Simulation summary

formula & system & functional & remark & defect formation enthalpy ΔH_f [eV] \\
\hline
CdF2 & neutral F vacancy in a sheet, 36-atom cell, F-rich & LAK & doubtful: it includes the strain energy of another functional's geometry & 5.1 \\